Formula  System  Functional  Remark  Result
amorphous In-Zn mixed oxide with a molar In-to-Zn ratio of 1:2  O atom (bonded to 2 In and 2 Zn; 3.29 Å from the defect) at an O vacancy holding one H (charge +1; as H on metal; the missing O was bonded to 4 Zn; nearest metals Zn at 1.8 Å, Zn at 1.8 Å, Zn at 2.0 Å, Zn at 2.4 Å and Zn at 3.1 Å)  LAK on r2SCAN geometries  such values missed their lab check; a learned potential made the glass  electric quadrupole coupling constant C_Q of the O-17 nucleus 1.26 MHz
amorphous form of In<sub>2</sub>O<sub>3</sub>  O atom (neighbours In at 2.16 Å (which has 5 O), In at 2.19 Å (5 O), In at 2.24 Å (5 O); 2.52 Å from the defect) at an O vacancy with one H 3.3 Å away (charge -1; as H on metal; the missing O was bonded to 3 In; the metals nearest to the vacant site are In at 1.4 Å, In at 1.9 Å, In at 2.3 Å, In at 3.1 Å and In at 3.8 Å)  HSE06 on r2SCAN geometries  such values missed their lab check; a learned potential made the glass; metals trap two of the electrons, and in HSE06 such forms are almost never as stable as charge +1  electric quadrupole coupling constant C_Q of the O-17 nucleus 4.60 MHz; asymmetry η<sub>Q</sub> of the quadrupole coupling tensor 0.62
amorphous In-Ga-Zn oxide (In:Ga:Zn = 3:1:1)  O atom (bonded to 3 In and 1 Zn; 2.87 Å from the defect) at interstitial H (charge +1; as a hydroxyl; nearest metals Zn at 2.3 Å, In at 2.6 Å, In at 2.6 Å, In at 2.6 Å and In at 3.0 Å)  HSE06 on r2SCAN geometries  such values missed their lab check; a learned potential made the glass; the structure isn't a minimum in HSE06; includes a lasting rearrangement of the glass  electric quadrupole coupling constant C_Q of the O-17 nucleus 1.32 MHz
amorphous In-Ga oxide (In:Ga = 1:2)  O atom (bonded to 3 Ga at 1.86 to 1.92 Å), defect-free, quenched sample 8  HSE06 on r2SCAN geometries  such values missed their lab check; a learned potential made the glass  electric quadrupole coupling constant C_Q of the O-17 nucleus 6.18 MHz
amorphous In-Zn mixed oxide with a molar In-to-Zn ratio of 5:1  O atom (bonded to 4 In; 3.10 Å from the defect) at interstitial H (charge -1; as a hydroxyl; nearest metals Zn at 2.2 Å, In at 2.3 Å, In at 2.6 Å, In at 2.8 Å and In at 3.4 Å)  r2SCAN  such values missed their lab check; a learned potential made the glass; it may ionize in a larger cell; metals trap two of the electrons, and in HSE06 such forms are almost never as stable as charge +1  electric quadrupole coupling constant C_Q of the O-17 nucleus 1.96 MHz; asymmetry η<sub>Q</sub> of the quadrupole coupling tensor 0.45
amorphous Ga-Zn mixed oxide with a molar Ga-to-Zn ratio of 2:1  O atom (bonded to 3 Ga and 1 Zn; to 2 Ga and 1 Zn without the defect; 3.02 Å from the defect) at an O vacancy with one H 2.6 Å away (charge -1; as H on metal; the missing O was bonded to 3 Ga; the metals nearest to the vacant site are Ga at 1.4 Å, Ga at 1.6 Å, Ga at 2.2 Å, Ga at 3.4 Å and Zn at 3.4 Å)  r2SCAN  such values missed their lab check; a learned potential made the glass; metals trap two of the electrons; the sign means little, as η is near 1  electric quadrupole coupling constant C_Q of the O-17 nucleus -3.14 MHz; asymmetry η<sub>Q</sub> of the quadrupole coupling tensor 0.95
amorphous Ga-Zn oxide (Ga:Zn = 5:1)  O atom (bonded to 2 Ga and 1 Zn; 3.45 Å from the defect) at an O vacancy (charge +2; the missing O was bonded to 3 Ga; nearest metals Ga at 1.5 Å, Ga at 2.0 Å, Ga at 2.8 Å, Ga at 3.0 Å and Ga at 3.4 Å)  LAK on r2SCAN geometries  such values missed their lab check; a learned potential made the glass  electric quadrupole coupling constant C_Q of the O-17 nucleus 4.78 MHz
amorphous Ga-Zn oxide (Ga:Zn = 1:5)  O atom (bonded to 4 Zn; 2.87 Å from the defect) at an O vacancy (charge 0; the missing O was bonded to 4 Zn; nearest metals Zn at 1.6 Å, Zn at 1.7 Å, Zn at 1.7 Å, Zn at 2.0 Å and Zn at 3.1 Å)  HSE06 on r2SCAN geometries  such values missed their lab check; a learned potential made the glass  electric quadrupole coupling constant C_Q of the O-17 nucleus 2.69 MHz
amorphous Ga-Zn oxide (Ga:Zn = 1:1)  O atom (bonded to 1 Ga and 3 Zn; 3.24 Å from the defect) at an O vacancy with one H 2.2 Å away (charge -1; as H on metal; the missing O was bonded to 1 Ga and 3 Zn; the metals nearest to the vacant site are Zn at 1.5 Å, Zn at 1.9 Å, Zn at 2.1 Å, Ga at 2.3 Å and Ga at 3.4 Å)  LAK on r2SCAN geometries  such values missed their lab check; a learned potential made the glass; the structure isn't a minimum in HSE06; metals trap two of the electrons  electric quadrupole coupling constant C_Q of the O-17 nucleus -3.45 MHz
amorphous oxide with a metal composition of In:Ga:Zn = 1:2:1  O atom (bonded to 2 Ga and 1 Zn; 3.38 Å from the defect) at interstitial H (charge -1; as H on metal; nearest metals Ga at 1.7 Å, In at 2.1 Å, Zn at 3.5 Å, Ga at 3.6 Å and Ga at 3.8 Å)  r2SCAN  such values missed their lab check; a learned potential made the glass; usually not the lowest form at this charge; includes a lasting rearrangement of the glass  electric quadrupole coupling constant C_Q of the O-17 nucleus 6.07 MHz; asymmetry η<sub>Q</sub> of the quadrupole coupling tensor 0.16
amorphous oxide with a metal composition of In:Ga:Zn = 2:1:2  O atom (bonded to 1 In, 2 Ga and 1 Zn; 2.57 Å from the defect) at an O vacancy with one H 3.5 Å away (charge -1; as H on metal; the missing O was bonded to 2 In and 1 Zn; the metals nearest to the vacant site are In at 1.6 Å, Zn at 1.7 Å, Zn at 1.8 Å, In at 3.6 Å and Zn at 4.0 Å)  r2SCAN  such values missed their lab check; a learned potential made the glass; metals trap two of the electrons, and in HSE06 such forms are almost never as stable as charge +1  electric quadrupole coupling constant C_Q of the O-17 nucleus 1.80 MHz; asymmetry η<sub>Q</sub> of the quadrupole coupling tensor 0.46
amorphous Ga2O3  O atom (bonded to 3 Ga at 1.81 to 1.94 Å), defect-free, quenched sample 5  HSE06 on r2SCAN geometries  such values missed their lab check; a learned potential made the glass  electric quadrupole coupling constant C_Q of the O-17 nucleus -5.86 MHz
amorphous In-Zn mixed oxide with a molar In-to-Zn ratio of 2:1  O atom (bonded to 3 In and 1 Zn; 3.81 Å from the defect) at an O vacancy holding one H (charge -1; as H on metal; the missing O was bonded to 3 In; nearest metals In at 1.9 Å, In at 2.0 Å, In at 2.7 Å, Zn at 3.0 Å and Zn at 3.1 Å)  LAK on r2SCAN geometries  such values missed their lab check; a learned potential made the glass; it may ionize in a larger cell; metals trap two of the electrons, and in HSE06 such forms are almost never as stable as charge +1  electric quadrupole coupling constant C_Q of the O-17 nucleus 3.22 MHz
amorphous oxide with a metal composition of In:Ga:Zn = 1:4:1  O atom (bonded to 2 In and 1 Ga; 2.93 Å from the defect) at an O vacancy (charge 0; the missing O was bonded to 2 Ga and 1 Zn; nearest metals Ga at 1.6 Å, Zn at 1.7 Å, Ga at 2.2 Å, Ga at 2.6 Å and In at 3.3 Å)  HSE06 on r2SCAN geometries  such values missed their lab check; a learned potential made the glass  electric quadrupole coupling constant C_Q of the O-17 nucleus 6.35 MHz
amorphous In-Ga-Zn oxide (In:Ga:Zn = 2:1:3)  O atom (bonded to 1 In, 1 Ga and 1 Zn; to 2 In, 1 Ga and 1 Zn without the defect; 2.98 Å from the defect) at an O vacancy (charge +2; the missing O was bonded to 2 In and 1 Zn; nearest metals Zn at 2.4 Å, Zn at 2.6 Å, In at 2.7 Å, In at 3.0 Å and In at 3.1 Å)  r2SCAN  such values missed their lab check; a learned potential made the glass  electric quadrupole coupling constant C_Q of the O-17 nucleus 3.81 MHz; asymmetry η<sub>Q</sub> of the quadrupole coupling tensor 0.42
amorphous oxide with a metal composition of In:Ga:Zn = 4:1:1  O atom (bonded to 3 In and 1 Ga; to 2 In and 1 Ga without the defect; 3.07 Å from the defect) at an O vacancy (charge 0; the missing O was bonded to 4 In; nearest metals In at 1.8 Å, In at 2.0 Å, In at 2.4 Å, In at 2.7 Å and In at 3.6 Å)  r2SCAN  such values missed their lab check; a learned potential made the glass; it may ionize in a larger cell  electric quadrupole coupling constant C_Q of the O-17 nucleus 4.06 MHz; asymmetry η<sub>Q</sub> of the quadrupole coupling tensor 0.43
amorphous In-Ga mixed oxide with a molar In-to-Ga ratio of 1:5  O atom (bonded to 1 In and 2 Ga; 2.60 Å from the defect) at interstitial H (charge -1; as H on metal; nearest metals In at 1.8 Å, In at 2.0 Å, Ga at 2.8 Å, Ga at 2.8 Å and In at 3.2 Å)  r2SCAN  such values missed their lab check; a learned potential made the glass; usually not the lowest form at this charge; includes a lasting rearrangement of the glass  electric quadrupole coupling constant C_Q of the O-17 nucleus 4.85 MHz; asymmetry η<sub>Q</sub> of the quadrupole coupling tensor 0.23
amorphous In-Ga-Zn oxide (In:Ga:Zn = 3:2:1)  O atom (bonded to 2 In and 1 Ga; to 2 In and 2 Ga without the defect; 1.74 Å from the defect) at an O vacancy (charge +2; the missing O was bonded to 2 In, 1 Ga and 1 Zn; nearest metals In at 2.3 Å, In at 2.3 Å, Ga at 2.3 Å, Zn at 2.4 Å and Ga at 3.6 Å)  HSE06 on r2SCAN geometries  such values missed their lab check; a learned potential made the glass; includes a lasting rearrangement of the glass  electric quadrupole coupling constant C_Q of the O-17 nucleus 5.11 MHz
amorphous In-Ga-Zn oxide (In:Ga:Zn = 1:3:2)  O atom (bonded to 1 In, 1 Ga and 1 Zn; 3.52 Å from the defect) at an O vacancy with one H 2.6 Å away (charge -1; as H on metal; the missing O was bonded to 1 Ga and 3 Zn; the metals nearest to the vacant site are Ga at 1.5 Å, Zn at 1.7 Å, Zn at 1.8 Å, Zn at 3.0 Å and Ga at 3.3 Å)  r2SCAN  such values missed their lab check; a learned potential made the glass; metals trap two of the electrons, and in HSE06 such forms are almost never as stable as charge +1  electric quadrupole coupling constant C_Q of the O-17 nucleus 5.01 MHz; asymmetry η<sub>Q</sub> of the quadrupole coupling tensor 0.36
amorphous InGaZnO4 of low density (4.75 g/cm³)  O atom (bonded to 1 In and 2 Ga; 3.90 Å from the defect) at an O vacancy holding one H (charge -1; as H on metal; the missing O was bonded to 2 In, 1 Ga and 1 Zn; nearest metals In at 1.7 Å, Ga at 2.0 Å, In at 2.4 Å, Zn at 2.7 Å and Zn at 3.4 Å)  r2SCAN  such values missed their lab check; a learned potential made the glass; it may ionize in a larger cell; metals trap two of the electrons, and in HSE06 such forms are almost never as stable as charge +1  electric quadrupole coupling constant C_Q of the O-17 nucleus 4.92 MHz; asymmetry η<sub>Q</sub> of the quadrupole coupling tensor 0.44
amorphous oxide with a metal composition of In:Ga:Zn = 5:1:6  O atom (bonded to 3 In and 1 Zn; 2.74 Å from the defect) at interstitial H (charge -1; as a hydroxyl; nearest metals Zn at 2.6 Å, In at 2.7 Å, Ga at 2.8 Å, In at 2.9 Å and In at 2.9 Å)  HSE06 on r2SCAN geometries  such values missed their lab check; a learned potential made the glass; it may ionize in a larger cell; metals trap two of the electrons, and in HSE06 such forms are almost never as stable as charge +1  electric quadrupole coupling constant C_Q of the O-17 nucleus -3.46 MHz
amorphous In-Ga-Zn oxide (In:Ga:Zn = 2:3:1)  O atom (bonded to 2 In and 1 Ga; 2.21 Å from the defect) at interstitial H (charge +1; as a hydroxyl; nearest metals Ga at 2.5 Å, In at 2.6 Å, In at 2.8 Å, In at 2.8 Å and In at 3.1 Å)  HSE06 on r2SCAN geometries  such values missed their lab check; a learned potential made the glass  electric quadrupole coupling constant C_Q of the O-17 nucleus 3.37 MHz
amorphous In-Ga mixed oxide with a molar In-to-Ga ratio of 2:1  O atom (bonded to 3 In and 1 Ga; 3.79 Å from the defect) (the higher in coupling of 2 such) at interstitial H (charge +1; as a hydroxyl; nearest metals In at 2.5 Å, In at 2.6 Å, In at 2.8 Å, Ga at 2.8 Å and In at 3.1 Å)  HSE06 on r2SCAN geometries  such values missed their lab check; a learned potential made the glass  electric quadrupole coupling constant C_Q of the O-17 nucleus 4.50 MHz
amorphous In-Zn oxide (In:Zn = 1:3)  O atom (bonded to 4 Zn; 3.90 Å from the defect) at an O vacancy (charge +2; the missing O was bonded to 1 In and 3 Zn; nearest metals Zn at 2.1 Å, Zn at 2.1 Å, In at 2.5 Å, Zn at 2.8 Å and In at 3.3 Å)  r2SCAN  such values missed their lab check; a learned potential made the glass  electric quadrupole coupling constant C_Q of the O-17 nucleus -2.26 MHz; asymmetry η<sub>Q</sub> of the quadrupole coupling tensor 0.81
amorphous In-Ga mixed oxide with a molar In-to-Ga ratio of 1:1  O atom (bonded to 1 In and 2 Ga; 2.77 Å from the defect) at an O vacancy with one H 3.7 Å away (charge -1; as H on metal; the missing O was bonded to 1 In and 2 Ga; the metals nearest to the vacant site are In at 1.5 Å, In at 2.0 Å, In at 2.4 Å, In at 3.3 Å and Ga at 3.3 Å)  r2SCAN  such values missed their lab check; a learned potential made the glass; it may ionize in a larger cell; metals trap two of the electrons, and in HSE06 such forms are almost never as stable as charge +1  electric quadrupole coupling constant C_Q of the O-17 nucleus 3.68 MHz; asymmetry η<sub>Q</sub> of the quadrupole coupling tensor 0.65
amorphous In-Zn oxide (In:Zn = 1:1)  O atom (bonded to 1 In and 3 Zn; 2.99 Å from the defect) at interstitial H (charge -1; as a hydroxyl; nearest metals Zn at 2.6 Å, Zn at 2.6 Å, In at 2.7 Å, In at 2.7 Å and Zn at 3.0 Å)  HSE06 on r2SCAN geometries  such values missed their lab check; a learned potential made the glass; it may ionize in a larger cell; metals trap two of the electrons, and in HSE06 such forms are almost never as stable as charge +1; includes a lasting rearrangement of the glass  electric quadrupole coupling constant C_Q of the O-17 nucleus 2.41 MHz
amorphous In-Ga-Zn oxide (In:Ga:Zn = 1:3:6)  O atom (bonded to 2 In and 1 Zn at 1.91 to 2.08 Å), defect-free, quenched sample 8  r2SCAN  such values missed their lab check; a learned potential made the glass  electric quadrupole coupling constant C_Q of the O-17 nucleus 4.60 MHz; asymmetry η<sub>Q</sub> of the quadrupole coupling tensor 0.08